Simulation summary

InGa3Se4 (Cm, monoclinic), 2D sheet, 2 layers; DFT (LDA); CBM effective mass: 0.14 m_e
BiSbSTe2 (Pm, monoclinic); DFT (r2SCAN) (remark: doubtful); CBM effective mass: 0.28 m_e
thallous oxide (R-3m, rhombohedral); rev-vdW-DF2; CBM effective mass: 0.13 m_e
MoSTe, 2D sheet; DFT (LDA) (remark: doubtful); CBM effective mass: 0.63 m_e
Li4S3O (P3m1, trigonal); DFT (r2SCAN); CBM effective mass: 0.57 m_e
Ca3MgSe4 (Pm-3m, cubic); DFT (LDA); CBM effective mass: 0.17 m_e
Ba2SrHfTi2O9 (P3m1, trigonal); WC; CBM effective mass: 0.59 m_e
BiSbP2O8 (Pm, monoclinic); DFT-PBEsol (remark: doubtful); CBM effective mass: 0.55 m_e
Cu8O2SeS (F-43m, cubic); r2SCAN+D4; CBM effective mass: 0.56 m_e
Mg2Zn2SnSiO8 (Imm2); DFT-PBE; CBM effective mass: 0.27 m_e
BaSeS (Cc); DFT-PBE; CBM effective mass: 0.32 m_e
In2TeSe (Pmn21); r2SCAN+D3(BJ); CBM effective mass: 0.11 m_e
Ge2SSe (P2_1/m, monoclinic); LAK; CBM effective mass: 0.32 m_e
ScAlSe3 (P3m1, trigonal); DFT (LDA); CBM effective mass: 0.53 m_e
AlVC2 (P6_3mc, hexagonal); DFT-PBEsol; CBM effective mass: 0.62 m_e
Rb4WSeO6 (P3, trigonal); DFT-PBE (remark: doubtful); CBM effective mass: 6.97 m_e
2H-molybdenum(IV) telluride, 2D sheet, 2 layers; DFT (LDA); CBM effective mass: 0.48 m_e
GaB3As4 (P-43m, cubic); DFT-PBE; CBM effective mass: 0.26 m_e
HfZrCl8 (P2); DFT-PBE (remark: doubtful); CBM effective mass: 5.73 m_e
Ga6AsP3Sb2 (P1, triclinic); PBEsol+D3; CBM effective mass: 0.06 m_e
CdPb3Sn2S6 (Pm); DFT-PBE (remark: doubtful: the gap is so narrow that the bands may be inverted); CBM effective mass: 0.16 m_e
TaVMoO8, 2D sheet; r2SCAN+D3(BJ); CBM effective mass: 1.19 m_e
anti-K2NiF4-type Ca4Bi2O; DFT-PBE; CBM effective mass: 0.22 m_e
α-mercury(I) molybdate, 2D sheet, 1 layer; rev-vdW-DF2; CBM effective mass: 0.49 m_e